Calculations on CdMgSTe (#160) (+3% biaxial strain in the (10-10) plane, other dimensions held) with PBEsol yield a computed band gap E_g of 0.46 eV.

Calculations on NbTi₃Al₄ (#123) with PBE yield a computed band gap E_g of 0.00 eV.

With PBE, we obtain for Co₃RuSi₈ (#65) a density of states within about 0.4 eV of the Fermi energy of 0.397 states/eV per atom.

With LDA, we obtain for bismuth(I) bromide (#12) a volume per atom of 32.6 A^3/atom.